First-principles data

the reaction Ru(C6H6)(chd)* + O* → Ru(chd)* + cyclo[CH(O)CHCHCHCHCH]* on Ru(10-15), chd: 1,3-cyclohexadiene / harmonic transition-state theory on optB88-vdW//rev-vdW-DF2 (remark: the same calculation in rev-vdW-DF2 missed its lab check on barriers; an adsorbate's ring lies on the surface, and has nearly left its metal; an earlier saddle may be higher) / log10 of the forward rate constant in s⁻¹ (200 °C, per site at unit coverages): -9.2 / log10 of the forward rate constant in s⁻¹ (300 °C, per site at unit coverages): -5.3 / log10 of the forward rate constant in s⁻¹ (400 °C, per site at unit coverages): -2.5
dissociation of adsorbed H2O2 into 2 adsorbed OH on Ir(111) at a Cl precoverage of 7.8 nm⁻², 1.03 nm² cell / harmonic transition-state theory on optB88-vdW//rev-vdW-DF2 (remark: the same calculation in rev-vdW-DF2 missed its lab check on clean surfaces' barriers; the layer rearranges into a higher form than its reference, and a lower one may exist; the saddle has no imaginary mode on a rigid slab; the search may have missed a lower arrangement of the layer; the saddle is mainly another motion than the bond's breaking) / log10 of the forward rate constant in s⁻¹ (200 °C): 11.1 / log10 of the forward rate constant in s⁻¹ (300 °C): 11.4 / log10 of the forward rate constant in s⁻¹ (400 °C): 11.6 / log10 of the backward rate constant in s⁻¹ (300 °C, per site at unit coverages): -5.5